DFT results

r2SCAN meta-GGA run on tetragonal CaCuRhF6 (P42nm, tetragonal) finished: largest longitudinal e = 0.31 C/m², largest longitudinal d = 6.6 pC/N, largest shear d = 17.2 pC/N, size of hydrostatic d = 0.4 pC/N, largest longitudinal g = 68.6 mV m/N, largest thickness coupling k2 = 0.8 %
r2SCAN meta-GGA run on orthorhombic Sn4OF6 (P212121, orthorhombic) finished: largest longitudinal e = 0.14 C/m², largest longitudinal d = 7.0 pC/N, largest shear d = 22.1 pC/N, size of hydrostatic d = 0.0 pC/N, largest longitudinal g = 64.2 mV m/N, largest thickness coupling k2 = 0.7 %
r2SCAN meta-GGA run on Rb2LiPO4 (Cmc21) finished: largest longitudinal e = 0.07 C/m², largest longitudinal d = 1.3 pC/N, largest shear d = 2.4 pC/N, size of hydrostatic d = 0.4 pC/N, largest longitudinal g = 21.4 mV m/N, largest thickness coupling k2 = 0.1 %
r2SCAN+U and PBEsol+U run on inverse spinel NiGa2O4 (P4122, tetragonal) finished: largest longitudinal e = 0.00 C/m², largest longitudinal d = 0.0 pC/N, largest shear d = 0.0 pC/N, size of hydrostatic d = 0.0 pC/N, largest longitudinal g = 0.0 mV m/N, largest thickness coupling k2 = 0.0 %
r2SCAN meta-GGA run on βII-Li2ZnSiO4 finished: largest longitudinal e = 0.84 C/m², largest longitudinal d = 6.6 pC/N, largest shear d = 9.5 pC/N, size of hydrostatic d = 0.1 pC/N, largest longitudinal g = 96.5 mV m/N, largest thickness coupling k2 = 6.1 %
r2SCAN+U and HSE06 run on rhombohedral Ba4CaMn2MoO12 (R3m, rhombohedral) finished: largest longitudinal e = 1.24 C/m², largest longitudinal d = 6.9 pC/N, size of hydrostatic d = 7.7 pC/N, largest thickness coupling k2 = 3.8 %, largest shear thickness coupling k2 = 1.0 %
r2SCAN meta-GGA run on hexagonal Pr4NS3Cl3 (P63mc, hexagonal) finished: largest longitudinal e = 0.10 C/m², largest longitudinal d = 2.3 pC/N, largest shear d = 5.6 pC/N, size of hydrostatic d = 0.4 pC/N, largest longitudinal g = 17.6 mV m/N, largest thickness coupling k2 = 0.1 %
r2SCAN+rVV10 and r2SCAN run on tetragonal MgHgSe2 (I-42d, tetragonal) finished: largest longitudinal e = 0.33 C/m², largest longitudinal d = 7.6 pC/N, largest shear d = 13.3 pC/N, size of hydrostatic d = 0.0 pC/N, largest longitudinal g = 65.4 mV m/N, largest thickness coupling k2 = 1.2 %